Computed values

crystal  space group  functional  result
BaZnFe6O11  R-3m, No. 166  r2SCAN+U shifted to the HSE06 gap  direct absorption onset at α = 1 μm⁻¹ 3.18 eV; theoretical absorption onset energy minus bandgap 0.54 eV; direct absorption onset at α = 10 μm⁻¹ 3.76 eV; direct contribution to the absorption coefficient at 589 nm 0.00 per μm; ideal PCE at 0.5 μm absorber thickness (direct transitions only) 2.4 %
CsTlGeTe3  P-1, No. 2  r2SCAN+rVV10  mean energy of the filled germanium 4s states measured from the valence band edge -9.04 eV; per-atom electron population of the occupied Ge(4p) states 2.5; per-atom electron population of the occupied Te(5s) states 1.8; mean energy of the filled tellurium 5s states measured from the valence band edge -10.27 eV; per-atom electron population of the occupied Te(5p) states 4.4; mean energy of the filled tellurium 5p states measured from the valence band edge -1.63 eV